Relaxed structures from a DFT study of Si3Ge (P-4m2) with V on 6.25% of the Ge sites (7.5×10²⁰ cm⁻³); ordered alloy, periodic array of neutral dopants, at the undoped r2SCAN lattice

They can include metastable forms, forms that only their symmetry keeps from distorting, and reference structures, such as a clean host or a free molecule. Many lattices were held, and may come from another functional.

A doped cell (15 Ge, 48 Si and 1 V atoms, net moment 1.1 μB), relaxed in r2SCAN on the undoped crystal's lattice:
64
Lattice="0 0 -10.9852 7.7711 7.7711 5.4926 7.7711 -7.7711 -5.4926" pbc="T T T"
Si 7.771 -5.826 -15.016
Si 5.818 -3.877 -12.371
Si 9.724 -3.877 -12.371
Ge 3.871 -3.872 -10.983
Ge 7.771 -3.883 -10.985
Ge 3.871 -0.001 -10.976
Ge 7.771 -0.003 -10.981
Ge 11.671 -0.001 -10.976
Si 7.771 -5.827 -9.592
Si 3.877 -1.942 -9.571
Si 7.771 -1.945 -9.579
Si 11.665 -1.942 -9.571
Si 3.877 1.939 -9.57
Si 7.771 1.941 -9.579
Si 11.665 1.939 -9.57
Si 5.82 -5.821 -8.266
Si 1.953 -1.952 -8.207
Si 5.828 -1.945 -8.236
Si 9.714 -1.945 -8.236
Si 1.952 1.949 -8.207
Si 5.828 1.942 -8.236
Si 9.713 1.942 -8.236
Si 13.59 1.949 -8.207
Si 5.831 -3.897 -6.903
Si 9.711 -3.897 -6.902
Si 1.948 -0.002 -6.88
Si 5.829 -0.001 -6.895
Si 9.713 -0.001 -6.894
Si 13.595 -0.002 -6.881
Si 5.831 3.894 -6.902
Si 9.712 3.894 -6.902
Ge 7.771 -3.908 -5.498
Ge 3.892 -0.002 -5.487
Ge 7.771 -0.003 -5.492
Ge 11.651 -0.002 -5.488
Ge 3.901 3.9 -5.491
Ge 7.771 3.905 -5.497
Si 3.896 -1.957 -4.104
Si 7.771 -1.952 -4.088
Si 11.646 -1.956 -4.104
Si 7.771 1.948 -4.089
Si 3.896 1.952 -4.104
Si 11.646 1.952 -4.103
Si 7.771 5.821 -4.028
Si 1.952 1.951 -2.774
Si 5.826 -1.947 -2.745
Si 9.716 -1.947 -2.745
Si 5.826 1.944 -2.745
Si 9.716 1.944 -2.745
Si 5.818 5.819 -2.715
Si 1.956 -0.002 -1.459
Si 13.587 -0.001 -1.457
Si 5.824 -0.001 -1.401
Si 9.718 -0.002 -1.401
Si 5.817 3.874 -1.385
Si 9.725 3.874 -1.386
V 0.002 -0.004 -0.005
Ge 3.87 3.867 0.002
Ge 7.771 3.879 -0.001
Ge 11.672 3.867 0.001
Ge 7.771 7.768 0.002
Si 7.771 5.822 1.394
Si 5.819 5.818 2.719
Si 9.723 5.817 2.719
